Computed values

r2SCAN meta-GGA gives KNaGeO3 (Pna21, No. 33) (remark: signs depend on the cell's orientation) a r23 (ionic) of -1.00 pm/V, a r33 (ionic) of -0.92 pm/V, a r13 (ionic) of -0.64 pm/V, a r42 (ionic) of -0.32 pm/V and a r51 (ionic) of 0.37 pm/V.
r2SCAN meta-GGA predicts that Ba3Lu4O9 (R3, No. 146) (remark: signs depend on the cell's orientation) has a r11 (ionic) of 2.18 pm/V, a r33 (ionic) of 2.44 pm/V, a r13 (ionic) of 0.72 pm/V, a r51 (ionic) of 0.12 pm/V, a r41 (ionic) of 0.06 pm/V and a r22 (ionic) of 0.02 pm/V.
r2SCAN meta-GGA predicts that Ba2In2O5 (Pmm2, No. 25) (remark: signs depend on the cell's orientation) has a r23 (ionic) of 3.38 pm/V, a r42 (ionic) of 1.54 pm/V, a r33 (ionic) of -1.68 pm/V, a r13 (ionic) of -2.70 pm/V and a r51 (ionic) of -1.22 pm/V.
r2SCAN meta-GGA predicts that ZnBeS2 (R3m, No. 160) (remark: signs depend on the cell's orientation) has a r33 (ionic) of 0.01 pm/V, a r22 (ionic) of -0.17 pm/V, a r51 (ionic) of -0.06 pm/V and a r13 (ionic) of -0.10 pm/V.